Calculated properties

r2SCAN run on LaScO3 (R3c), at the lattice parameters of YScO3 finished: mean nearest-neighbour (NN) spacing = 2.093 Å, average La-site bond length (6 nearest neighbors) = 2.497 Å
r2SCAN run on SrPdSb (P-6m2), +3% uniaxial strain along [1-100], other dimensions held finished: mean nearest-neighbour (NN) spacing = 2.934 Å, shortest Sb–neighbor distance in the first coordination shell = 2.669 Å, first-shell Sb bond distance (max.) = 2.686 Å
r2SCAN run on AgPtSb (F-43m), at the lattice parameters of CuPtSb finished: mean nearest-neighbour (NN) spacing = 2.639 Å, average Ag-site bond length (4 nearest neighbors) = 2.639 Å
PBEsol run on AgPdSn (Cm), at the lattice parameters of AgInSn finished: mean nearest-neighbour (NN) spacing = 2.868 Å, average Pd-site bond length (12 nearest neighbors) = 3.121 Å
PBEsol run on In3AlP4 (R3m), [11-20], [0001] shear strain component = +2.25% finished: mean nearest-neighbour (NN) spacing = 2.468 Å, shortest P–neighbor distance in the first coordination shell = 2.358 Å, first-shell P bond distance (max.) = 2.556 Å
r2SCAN run on Zn5AuCu2 (I4/mmm), at the lattice parameters of Pd5AuCu2 finished: mean nearest-neighbour (NN) spacing = 2.726 Å, average Zn-site bond length (12 nearest neighbors) = 2.735 Å
r2SCAN run on Mg3BN3 (P4/mmm), (001) in-plane biaxial strain of +1.6%, no out-of-plane cell relaxation finished: mean nearest-neighbour (NN) spacing = 1.755 Å, shortest Mg–neighbor distance in the first coordination shell = 2.015 Å, first-shell Mg bond distance (max.) = 2.282 Å
r2SCAN run on NiGe2 (Fm-3m), at the lattice parameters of NiSi2 finished: mean nearest-neighbour (NN) spacing = 2.332 Å, average Ge-site bond length (4 nearest neighbors) = 2.332 Å
PBEsol run on RbYO2 (R-3m), at the lattice parameters of RbLaO2 finished: mean nearest-neighbour (NN) spacing = 2.558 Å, average Y-site bond length (6 nearest neighbors) = 2.397 Å
r2SCAN run on Au2ZnSiTe4 (I-4), on the lattice of Ag2ZnSiTe4 finished: mean nearest-neighbour (NN) spacing = 2.634 Å, average Au-site bond length (4 nearest neighbors) = 2.760 Å
r2SCAN run on SnGe (Imm2), [010], [100] shear strain component = +2.25% finished: mean nearest-neighbour (NN) spacing = 2.568 Å, shortest Ge–neighbor distance in the first coordination shell = 2.489 Å, first-shell Ge bond distance (max.) = 2.684 Å
PBEsol run on Er2Ni2Sn (Immm), on the lattice of Y2Ni2Sn finished: mean nearest-neighbour (NN) spacing = 2.643 Å, average Er-site bond length (15 nearest neighbors) = 3.211 Å